{"compound": "K2Cd(TeO3)2", "space_group": "R-3m", "method": "r2SCAN meta-GGA", "number of electrons in occupied 5p states per Te atom": 2.0, "centre of gravity of the occupied Te 5p states with respect to the top of the valence band [eV]": -3.60, "number of electrons in occupied 2p states per O atom": 5.1, "centre of gravity of the occupied O 2p states with respect to the top of the valence band [eV]": -1.87}
{"compound": "CdGa2I2Br2", "space_group": "C2/m", "method": "HSE06 hybrid DFT", "computed smallest valence-to-conduction band separation at the same k-point [eV]": 2.84, "computed E_g (with SOC) [eV]": 2.49, "computed lowest direct bandgap including spin-orbit interaction [eV]": 2.78}